1. Ir4Zn2GaGe (space group P4/mmm): r2SCAN interband part of Im ε(ω) at a photon energy of 0.5 eV 12, interband part of Im ε(ω) at a photon energy of 0.75 eV 15, interband part of Im ε(ω) at a photon energy of 1 eV 17, interband part of Im ε(ω) at a photon energy of 1.25 eV 19, interband part of Im ε(ω) at a photon energy of 1.5 eV 19, interband part of Im ε(ω) at a photon energy of 2 eV 17
2. YbTl (space group Pm-3m): r2SCAN interband part of Im ε(ω) at a photon energy of 3 eV 9.6, interband part of Im ε(ω) at a photon energy of 5 eV 3.4
3. Ca2MgZn7 (space group P-4m2): r2SCAN interband part of Im ε(ω) at a photon energy of 3 eV 7.1, interband part of Im ε(ω) at a photon energy of 5 eV 3.8
4. Au₂PoS (space group Cm, No. 8): r2SCAN+rVV10 interband part of Im ε(ω) at a photon energy of 3 eV 6.4, interband part of Im ε(ω) at a photon energy of 5 eV 10
5. CaAuGa3 (space group Cmcm): r2SCAN interband part of Im ε(ω) at a photon energy of 3 eV 15, interband part of Im ε(ω) at a photon energy of 5 eV 5.4
6. Nb₂WAu intermetallic (space group Cmmm, No. 65): r2SCAN interband part of Im ε(ω) at a photon energy of 0.5 eV 56, interband part of Im ε(ω) at a photon energy of 0.75 eV 41, interband part of Im ε(ω) at a photon energy of 1 eV 44, interband part of Im ε(ω) at a photon energy of 1.25 eV 42, interband part of Im ε(ω) at a photon energy of 1.5 eV 35, interband part of Im ε(ω) at a photon energy of 2 eV 27
7. tungsten molybdenum carbide WMoC (space group P2₁/c, No. 14): r2SCAN interband part of Im ε(ω) at a photon energy of 0.5 eV 84, interband part of Im ε(ω) at a photon energy of 0.75 eV 65, interband part of Im ε(ω) at a photon energy of 1 eV 56, interband part of Im ε(ω) at a photon energy of 1.25 eV 41, interband part of Im ε(ω) at a photon energy of 1.5 eV 29, interband part of Im ε(ω) at a photon energy of 2 eV 20
8. zirconium tin carbide Zr₃SnC₂ (space group P6₃/mmc, No. 194): r2SCAN interband part of Im ε(ω) at a photon energy of 3 eV 14, interband part of Im ε(ω) at a photon energy of 5 eV 10
9. HfZrNbPd intermetallic (space group P4mm, No. 99): r2SCAN interband part of Im ε(ω) at a photon energy of 0.5 eV 71, interband part of Im ε(ω) at a photon energy of 0.75 eV 66, interband part of Im ε(ω) at a photon energy of 1 eV 50, interband part of Im ε(ω) at a photon energy of 1.25 eV 36, interband part of Im ε(ω) at a photon energy of 1.5 eV 28, interband part of Im ε(ω) at a photon energy of 2 eV 22
10. FeCuP6 (space group C2/m): r2SCAN interband part of Im ε(ω) at a photon energy of 0.5 eV 31, interband part of Im ε(ω) at a photon energy of 0.75 eV 22, interband part of Im ε(ω) at a photon energy of 1 eV 17, interband part of Im ε(ω) at a photon energy of 1.25 eV 17, interband part of Im ε(ω) at a photon energy of 1.5 eV 17, interband part of Im ε(ω) at a photon energy of 2 eV 16
11. strontium palladium tin germanide Sr₃PdSn₃Ge₂ (space group P6̄2m, No. 189): r2SCAN interband part of Im ε(ω) at a photon energy of 0.5 eV 54, interband part of Im ε(ω) at a photon energy of 0.75 eV 21, interband part of Im ε(ω) at a photon energy of 1 eV 22, interband part of Im ε(ω) at a photon energy of 1.25 eV 30, interband part of Im ε(ω) at a photon energy of 1.5 eV 23, interband part of Im ε(ω) at a photon energy of 2 eV 17
12. As₂La₆P₃Te (space group C2/m, No. 12): r2SCAN+rVV10 interband part of Im ε(ω) at a photon energy of 0.5 eV 0.75, interband part of Im ε(ω) at a photon energy of 0.75 eV 0.27, interband part of Im ε(ω) at a photon energy of 1 eV 0.24, interband part of Im ε(ω) at a photon energy of 1.25 eV 1.3, interband part of Im ε(ω) at a photon energy of 1.5 eV 4.1, interband part of Im ε(ω) at a photon energy of 2 eV 7.3